First-principles data

formula & case & functional & minimum Mg–F interatomic distance in charge state +2 [Å] & magnesium displacement from the lattice site in the +2 charge state [Å] & minimum Mg–O interatomic distance in charge state +1 [Å] & magnesium displacement from the lattice site in the +1 charge state [Å] \\
\hline
trigonal YOF & $\mathrm{Mg_{Y}}$ & r2SCAN & 2.00 & 0.58 & 2.01 & 0.49 \\